At the LDA level, AlGa2N3 in P-3m1 shows an average volume per atom of 8.8 Å^3/atom.